Simulation summary

Crystal, Symmetry, Case, Functional, Remark, Isotropic ¹⁷O hyperfine coupling a [MHz], Axial ¹⁷O hyperfine coupling b (A∥ = a + 2b) [MHz], Quadrupole coupling eQVzz/h of ¹⁷O [MHz], Net spin on the atom (in its Voronoi cell) [electrons]
alpha-quartz silica, P3221, "aluminum-copper pair (Al_{Si}–Cu_{i}), charge +1, spin 1/2, about C1 symmetry, nucleus: O with 2 Si at 1.63 to 1.64 Å, 2.62 Å from the atom with the most spin", PBEsol on HSE06 geometries, -, -14.6, -4.22, -4.62, 0.025
monoclinic hafnium oxide, P21/c, "cobalt atom occupying a hafnium lattice site (CoHf), charge +2, spin 3/2, about C1 symmetry, nucleus: O with 1 Co at 1.93 Å and 3 Hf at 2.22 to 2.67 Å, 1.93 Å from the atom with the most spin", DD-PBE0 on HSE06 geometries, "a lower, rearranged state exists; the ground state is unsure", -7.86, -7.53, -4.55, 0.134